DFT results

formula; symmetry; system; functional; remark; result
F⁻ production by DEA to gas-phase SiF2Br with SiFBr as the neutral fragment; -; -; B2GP-PLYP-D3(BJ)//ωB97X-D3(BJ); not checked against measurements; thermochemical threshold energy at 0 K 1.26 eV
gaseous NbMe2⁻; -; quintet, anion of: dimethylniobium; ωB97X-D3(BJ); a ground state's spin is unsure; zero-point energy 1.796 eV
CH4 over fluorinated m-HfO2(001) (7.6 F_br per nm²); -; coverage 0.95 per nm², intact; r2SCAN+rVV10; "one of several forms of this termination; the surface is metastable, as it has a lower form"; "net Bader charge on the adsorbate 0.03 e; vacuum level shift on adsorption -0.28 eV"
elementary step cyclo[CCCH2CH2CHCHCH2CH]* → cyclo[CCCH2CH2CCHCH2CH]* + H* on the Ru(0001) surface; -; -; RPBE//rev-vdW-DF2; -; activation barrier from the adsorbed reactant 0.37 eV
gaseous GaH2(SMe); -; name: dihydrido(methanethiolato)gallium; ωB97M-V without VV10//ωB97X-D3(BJ); not checked against measurements; mean static electronic polarizability 9.92 Å³
H-containing amorphous SiOCN (11 at.% H, simulated as Si40O40N18C10H14); -; one CO molecule; transition-state theory on rev-vdW-DF2 on r2SCAN+rVV10 geometries; "not checked against measurements; the glass is a bond-switching model; for the intact gas, which may also react with the glass; uncertain by an order of magnitude or more; a real film may be far more permeable; in some cells the barrier is only a lower bound for its path"; "log10 of the permeability in mol/(m s Pa) (dilute gas, 25 °C, median over 5 cells) -30.4; log10 of the permeability in mol/(m s Pa) (dilute gas, 200 °C, median over 5 cells) -24.7; log10 of the permeability in mol/(m s Pa) (dilute gas, 400 °C, median over 5 cells) -21.8"
Pd at the fcc Cu Σ9 (221)[1-10] symmetric tilt GB; -; substituting for Cu 0.5 Å from the boundary plane, one solute atom per 0.77 nm²; r2SCAN meta-GGA; this method missed its lab check; segregation energy from a substitutional site in bulk Cu (negative if bound) 0.07 eV
gaseous RuO3⁺; -; doublet, cation of: ruthenium trioxide; ωB97X-D3(BJ); -; "Ru-O distance (center to ligand) 1.635 Å; O-Ru-O angle 114 degrees"
aqueous [CeF6]²⁻; -; octahedral, singlet; ωB97M-V/SMD//B3LYP-D4 with 12 explicit outer waters; -; total intrinsic atomic orbital charge on the outer waters -0.35 e
AlN; -; vacancy on the aluminum sublattice complexed with an oxygen-for-nitrogen substitution, charge 0, spin 1, about Cs symmetry, nucleus: O with 3 Al at 1.82 Å, part of the defect, 3.55 Å from the atom with the most spin; HSE06 hybrid DFT; -; "principal ¹⁷O hyperfine value (smallest in size) 1.03 MHz; principal ¹⁷O hyperfine value (middle in size) 1.27 MHz; principal ¹⁷O hyperfine value (largest in size) 1.53 MHz; core-polarization part of the isotropic ¹⁷O hyperfine coupling 0.02 MHz"
OH-terminated amorphous Ta2O5 (4.7 OH nm⁻²); -; "reaction O-H* + Ru(EtCp)2 → O-Ru(EtCp)* + EtCpH (Ru(EtCp)2 = bis(ethylcyclopentadienyl)ruthenium) at a full inhibitor layer of ethanol (bound by EtOH + OH* → C2H5O* + H2O; 4.7 per nm²), less one molecule per cell,, 1.27 nm² cell, gas at 10 Pa"; transition-state theory on HSE06-D3(BJ)//r2SCAN+rVV10; "not checked against measurements; from a constrained structure, not a true saddle; one patch of a glass that a learned potential made; the slab has a lower form; with estimated vibrations"; "Arrhenius activation energy of the reaction from the adsorbed state (250 °C) 2.00 eV; log10 of the rate constant of the reaction from the adsorbed state in s⁻¹ (250 °C) -7.2; log10 of the reverse rate constant in s⁻¹ (250 °C) 10.2; log10 of the reaction probability per collision (250 °C) -17.5"
gas-phase dissociation GeF4(OH2)⁺ (in loosely held pieces) → GeF4⁺ + H2O; -; -; ωB97M-V//ωB97X-D3(BJ); "not checked against measurements; DFT may falsely share the charge between the ion's pieces"; dissociation energy at 0 K 3.10 eV
an O vacancy with added F near the interface of amorphous HfO2 on monolayer WSe2; -; 2.0 Å into the amorphous HfO2 from interface 1; r2SCAN+rVV10; "one site in one model; the defect moves or rebonds away from this site; includes a wider rearrangement of the stack; a lower structure may be missing; not checked against measurements"; "binding energy (positive if bound) relative to a free F atom (Fermi level at the VBM of monolayer WSe2) 5.79 eV; binding energy (positive if bound) relative to a free F atom (Fermi level at mid-gap of monolayer WSe2) 6.49 eV; binding energy (positive if bound) relative to a free F atom (Fermi level at the CBM of monolayer WSe2) 7.20 eV"
HfSb2; P4/nmm; r2SCAN structure; LAK; -; mean Fermi velocity 7.21 ×10⁵ m/s
amorphous InGaZnO4 of low density (4.75 g/cm³); -; "Zn atom (with a share of the trapped electrons; neighbours O at 1.87 and 1.95 Å; nearest metal Ga at 2.51 Å; 1.34 Å from the defect) at an O vacancy (charge 0; the missing O was bonded to 2 Ga and 1 Zn; nearest metals Zn at 1.3 Å, Ga at 1.6 Å, Ga at 1.7 Å, Ga at 3.5 Å and In at 3.8 Å)"; r2SCAN meta-GGA; a learned potential made the glass; gain of s electrons in the atom's sphere (relative to the same atom without the defect) 0.06
P–As pair (neutral atoms, isolated); -; lowest electronic state found, head-on collision, by centre-of-mass energy; scalar-relativistic MP2; not checked against measurements; "distance of closest approach (at 1000 eV) 0.499 Å; distance of closest approach (at 3000 eV) 0.3287 Å"